Calculated properties

With r²SCAN, we obtain for an O atom (bonded to 1 In and 3 Zn; 2.78 Å from the defect) at interstitial H (charge -1; as H on metal; nearest metals Zn at 1.7 Å, In at 1.9 Å, Zn at 2.8 Å, Zn at 3.0 Å and Zn at 3.4 Å) in amorphous indium zinc oxide with an atomic In:Zn ratio of 2:1 (remark: not checked against measurements; a learned potential made the glass; usually not the lowest form at this charge; includes a lasting rearrangement of the glass; without the cell's charged background, about 0.2 eV higher per unit of positive charge; with the core hole its sign may differ) an initial-state O 1s core-level shift (CLS) from the mean O binding energy in the defect-free film of -0.26 eV and an initial-state O 1s core-level shift (CLS) from the same atom's binding energy in the pristine structure of 0.08 eV.
Calculations on an O atom (bonded to 2 In and 1 Ga; 2.81 Å from the defect) at an O vacancy holding one H (charge +1; as H on metal; the missing O was bonded to 2 In and 2 Zn; nearest metals Zn at 2.0 Å, In at 2.3 Å, In at 2.3 Å, Zn at 3.0 Å and Zn at 3.1 Å) in amorphous multicomponent oxide with In, Ga and Zn cations in a mole ratio of 2:1:3 with r²SCAN (remark: not checked against measurements; a learned potential made the glass; without the cell's charged background, about 0.2 eV higher per unit of positive charge; with the core hole its sign may differ) yield an initial-state O 1s core-level shift (CLS) from the mean O binding energy in the defect-free film of 0.05 eV and an initial-state O 1s core-level shift (CLS) from the same atom's binding energy in the pristine structure of 0.25 eV.
Calculations on an O atom (bonded to 2 In and 2 Zn; 2.99 Å from the defect) at interstitial H (charge +1; as a hydroxyl; nearest metals Zn at 2.4 Å, Zn at 2.4 Å, Zn at 2.6 Å, Zn at 2.6 Å and In at 2.6 Å) in amorphous indium zinc oxide with an atomic In:Zn ratio of 1:3 with r²SCAN (remark: not checked against measurements; a learned potential made the glass; without the cell's charged background, about 0.2 eV higher per unit of positive charge; with the core hole its sign may differ) yield an initial-state O 1s core-level shift (CLS) from the mean O binding energy in the defect-free film of 0.14 eV and an initial-state O 1s core-level shift (CLS) from the same atom's binding energy in the pristine structure of -0.06 eV.
Calculations on an O atom (bonded to 1 Ga and 3 Zn; 3.63 Å from the defect) at interstitial H (charge -1; as H on metal; nearest metals Zn at 1.6 Å, Zn at 1.7 Å, Zn at 2.9 Å, Zn at 3.1 Å and Zn at 3.2 Å) in amorphous multicomponent oxide with In, Ga and Zn cations in a mole ratio of 1:3:6 with r²SCAN (remark: not checked against measurements; a learned potential made the glass; usually not the lowest form at this charge; includes a lasting rearrangement of the glass; without the cell's charged background, about 0.2 eV higher per unit of positive charge; with the core hole its sign may differ) yield an initial-state O 1s core-level shift (CLS) from the mean O binding energy in the defect-free film of 0.02 eV and an initial-state O 1s core-level shift (CLS) from the same atom's binding energy in the pristine structure of 0.03 eV.
With r²SCAN, we obtain for an O atom (bonded to 1 Ga and 2 Zn; 2.91 Å from the defect) at an O vacancy holding two H (charge 0; as two H on metals; the missing O was bonded to 1 Ga and 3 Zn; nearest metals Ga at 1.6 Å, Zn at 2.1 Å, Zn at 2.2 Å, Zn at 3.0 Å and Zn at 3.5 Å) in amorphous Ga-Zn oxide (Ga:Zn = 1:5) (remark: not checked against measurements; a learned potential made the glass; includes a lasting rearrangement of the glass; with the core hole its sign may differ) an initial-state O 1s core-level shift (CLS) from the mean O binding energy in the defect-free film of -0.26 eV and an initial-state O 1s core-level shift (CLS) from the same atom's binding energy in the pristine structure of -0.07 eV.
With r²SCAN, we obtain for an O atom (bonded to 1 In and 2 Ga; 3.38 Å from the defect) at interstitial H (charge -1; as H on metal; nearest metals In at 1.8 Å, Ga at 2.5 Å, Ga at 2.7 Å, Ga at 2.9 Å and Ga at 3.0 Å) in amorphous indium gallium oxide with an atomic In:Ga ratio of 1:5 (remark: not checked against measurements; a learned potential made the glass; usually not the lowest form at this charge; without the cell's charged background, about 0.2 eV higher per unit of positive charge; with the core hole its sign may differ) an initial-state O 1s core-level shift (CLS) from the mean O binding energy in the defect-free film of -0.12 eV and an initial-state O 1s core-level shift (CLS) from the same atom's binding energy in the pristine structure of 0.06 eV.
Calculations on an O atom (bonded to 2 In and 1 Ga; to 2 In and 2 Ga without the defect; 2.43 Å from the defect) at interstitial H (charge -1; as H on metal; nearest metals In at 1.7 Å, In at 2.1 Å, In at 2.9 Å, Ga at 3.0 Å and In at 3.6 Å) in amorphous indium gallium oxide with an atomic In:Ga ratio of 3:1 with r²SCAN (remark: not checked against measurements; a learned potential made the glass; usually not the lowest form at this charge; includes a lasting rearrangement of the glass; without the cell's charged background, about 0.2 eV higher per unit of positive charge; with the core hole its sign may differ) yield an initial-state O 1s core-level shift (CLS) from the mean O binding energy in the defect-free film of -0.54 eV and an initial-state O 1s core-level shift (CLS) from the same atom's binding energy in the pristine structure of -0.32 eV.
With r²SCAN, we obtain for an O atom (bonded to 3 In and 1 Zn; 3.10 Å from the defect) at an O vacancy (charge 0; the missing O was bonded to 3 In; nearest metals In at 1.6 Å, In at 1.7 Å, In at 2.0 Å and In at 3.8 Å) in amorphous indium zinc oxide with an atomic In:Zn ratio of 5:1 (remark: not checked against measurements; a learned potential made the glass; with the core hole its sign may differ) an initial-state O 1s core-level shift (CLS) from the mean O binding energy in the defect-free film of 0.31 eV and an initial-state O 1s core-level shift (CLS) from the same atom's binding energy in the pristine structure of 0.15 eV.